amorphous oxide of Ga and Zn in the atomic ratio 1:5, O atom (of those within 4 Å) whose 1s level changes most at an O vacancy holding one H (charge -1; with two electrons trapped on metals) by HSE06 ΔSCF on r²SCAN geometries (remark: not checked against measurements; a learned potential made the glass; some sites may ionize in a larger cell; some sites aren't minima in HSE06; most sites are probably less stable than at charge +1) → dispersion (1 s.d.) of oxygen 1s core-level shifts among 25 sites 0.51 eV